Computed values

rhombohedral Al3Ga4P4As3 (space group No. 160)
functional: DFT (r2SCAN)
remark: doubtful
conduction-band effective mass: 0.40 m₀

Ta3VAu2 (space group P1)
functional: hybrid DFT (HSE06)
mean atomic volume: 16.9 Å³/atom

hexagonal CN (space group No. 186)
functional: PET-OMAD-S (machine-learned potential)
mean atomic volume: 5.5 Å³/atom

trigonal Y2MgS3 (space group No. 164)
functional: PET-OMat-S (machine-learned potential)
formation energy from the elements: -1.80 eV atom⁻¹

hexagonal ordered Cs0.5Rb0.5LaO2 (space group No. 187)
functional: WC
hole effective mass (harmonic mean over directions): 1.596 m₀

tetragonal CdPbF4 (space group No. 123)
functional: DFT (r2SCAN)
conduction-band effective mass: 0.48 m₀

rhombohedral ordered K0.5Na0.5Sr0.5Ca0.5I3 (space group No. 146)
functional: DFT (PBEsol)
calculated direct gap Eg,dir: 3.942 eV

chalcopyrite MgSiAs2 (space group I-42d), +0.75% shear strain between [100] and [001]
functional: GW (G0W0@r2SCAN)
absorption edge at α = 10 μm⁻¹: 2.957 eV
reflectance (589 nm): 28.18 %
real part of the complex refractive index at 589 nm: 3.264
optical constant k at λ = 589 nm: 0.001
real part of the complex refractive index at 193 nm: 1.777
optical constant k at λ = 193 nm: 2.443